Simulation summary

Q: What does PET-OMat-S (machine-learned potential) give for beta-WB (space group Cmcm) (remark: without LO-TO splitting)?
A: The highest Γ-point phonon frequency is 618 cm^-1.

Q: What does HSE06 hybrid DFT give for LiFeSeS (space group I212121) (remark: not the ground state; doubtful)?
A: The formation energy per atom is -0.27 eV/atom.

Task: estimate the DFT (PBEsol) result for PtGe4S2Se3 (space group R3m).
Answer: theoretical VBM–CBM gap 0.00 eV

Task: estimate the rVV10 result for SnPt2Se6 (space group R-3) (remark: doubtful: it relaxed to a cell whose proportions differ from the given one's by over 8%).
Answer: bulk modulus B0 42 GPa